First-principles data

1. LaBrI2, sulfur replacing bromine in a sheet, on 1 of 8 sublattice sites: HISS ionization energy 7.29 eV
2. Pb7S2Se2Te3 [C2/m], neutral missing lead atom (site 1 of 4), supercell size: 42 atoms: DFT-r2SCAN average displacement of first-nearest-neighbor atoms away from the defect site 0.041 angstrom, maximum host-atom displacement Δr_max 0.162 angstrom
3. Rh3Sn7 [Im-3m], neutral missing tin atom (7-fold site), supercell size: 40 atoms: DFT-PBEsol density of states N(E) averaged over approximately E_F ± 0.4 eV 0.373 states/eV per atom
4. RhCo3 [P6_3/mmc], neutral hydrogen at an interstitial site, supercell size: 24 atoms: DFT-r2SCAN density of states N(E) averaged over approximately E_F ± 0.4 eV 0.765 states/eV per atom, spin polarization near E_F -61.09 %, net spin magnetization integrated over the cell 38.51 μB, largest single-site spin moment (m_max) 2.025 μB
5. ZrTa3Nb4 [P4/mmm], neutral missing zirconium atom, 32-atom supercell, elemental reference states: DFT-r2SCAN defect formation energy 1.85 eV
6. In3GaAl2As5P [Cm]: DFT-HSE06 ΔE_f -0.47 eV per atom
7. MgHgZn2Te4(11-20) [P3m1], 6.6 Å slab: DFT-PBEsol theoretical minimum vertical band gap 1.838 eV
8. CdI2-type palladium ditelluride, iodine replacing tellurium, 8.33% I doping: DFT-r2SCAN cell length a 4.069 angstrom, lattice parameter c 5.375 angstrom, average distance from the dopant site to its 3 nearest neighbors 2.861 angstrom, change in cell volume per atom 2.330 %
9. SrAuSbSe3 [P2_1/m]: PET-OMAD-S (machine-learned potential) (remark: without LO-TO splitting) maximum zone-center phonon frequency (no LO-TO splitting) 197 1/cm
10. Ti4FeRh(110) [P4/mmm], 8.5 Å slab: DFT-PBEsol density of states N(E) averaged over approximately E_F ± 0.2 eV 1.077 states/eV per atom
11. CsCl-type ScAu(110), 19.0 Å slab: DFT (LDA) (remark: doubtful: it includes the strain energy of another functional's geometry) surface energy per unit area 1.39 J m-2
12. Ga7HgP4As4 [P1], middle pair: DFT-HSE06 theoretical energy gap between occupied and unoccupied states 0.154 eV
13. Cd2HgO3(11-20) [R-3m], 3.4 Å slab: DFT-PBEsol surface energy per unit area 0.52 J m-2
14. In3Al2NP4 [Cm], Se substituting for P (next to 1 Al and 3 In), 1 in 12: DFT-r2SCAN cell length a 6.763 angstrom, b 19.62 angstrom, lattice parameter c 3.960 angstrom, average distance from the dopant site to its 4 nearest neighbors 2.647 angstrom, change in cell volume per atom 1.560 %
15. Pt2Al3 [P-3m1], (11-20) surface, 4.2 Å film: PET-OMat-S (machine-learned potential) surface energy per unit area 1.33 J m-2
16. ScHfZr2N4 [P2/m]: DFT-r2SCAN density of states N(E) averaged over approximately E_F ± 0.4 eV 0.275 states/eV per atom
17. Ba5Nb4O15 [P-3m1], rhenium replacing niobium (6-fold site), on 1 of 4 sublattice sites: DFT-r2SCAN cell length a 5.789 angstrom, lattice parameter c 11.79 angstrom, average distance from the dopant site to its 6 nearest neighbors 1.978 angstrom, change in cell volume per atom -1.028 %
18. Mg3Ir2PtIn3 [P-62m]: PET-OMat-S (machine-learned potential) ΔE_f -0.36 eV per atom
19. Ga5Sb3Se3 [Pmm2]: DFT-r2SCAN atomic volume 28.1 A^3/atom
20. Ga5AlP5As [P3m1], neutral missing gallium atom (site 1 of 5), supercell size: 48 atoms: PBEsol+SOC (remark: doubtful) net spin magnetization integrated over the cell 0.915 μB
21. Zn7Ga3 [P-1]: DFT-PBEsol lowest zone-centre optic mode frequency (negative when imaginary) 59.82 1/cm
22. PtSSe [Cm], iodine replacing selenium (site 3 of 4), 25% I doping: TASK theoretical energy gap between occupied and unoccupied states 0.000 eV
23. BaNb6ZnO9 [Cm], close pair: DFT-r2SCAN shortest Zn–Zn distance 2.936 angstrom
24. Hf4TaSSe9 [P1], neutral tantalum on the hafnium site (site 3 of 4), supercell size: 30 atoms: r2SCAN+D3(BJ) average displacement of first-nearest-neighbor atoms away from the defect site -0.039 angstrom, maximum host-atom displacement Δr_max 0.242 angstrom
25. NiCu7 [P2/m], neutral missing copper atom (site 2 of 5), supercell size: 32 atoms, chemical potential limit: Ni-rich: N12 (remark: doubtful: it includes the strain energy of another functional's geometry) defect formation energy 1.32 eV
26. Ag4In4Te3Se5 [P1]: DFT-PBEsol atomic volume 29.4 A^3/atom
27. Ta2Mo13 [P-1], neutral tantalum on the molybdenum site (site 1 of 7), supercell size: 30 atoms, chemical potential limit: Mo-rich: GAM (remark: doubtful: it includes the strain energy of another functional's geometry) defect formation energy 0.04 eV
28. Ir3InB [R-3m], magnesium replacing indium, on 1 of 7 sublattice sites: DFT-PBEsol energy of substitution -0.97 eV
29. Pt8CuAg [P4/m]: DFT-HSE06 theoretical E_g 0.00 eV
30. Sn2InSbTe5 [Cmc2_1]: rVV10 m_h* (harmonic average over directions) 0.325 mₑ
31. Fe4IrAl5, (110) film, about 8 Å thick, with In for the outermost Al: BEEF-vdW density of states N(E) averaged over approximately E_F ± 0.2 eV 0.802 states/eV per atom, spin polarization near E_F -31.56 %, largest single-site spin moment (m_max) 2.189 μB
32. Y5P4Sb [R-3m], silicon replacing phosphorus (site 1 of 2), on 1 of 12 sublattice sites: BEEF-vdW density of states N(E) averaged over approximately E_F ± 0.4 eV 0.219 states/eV per atom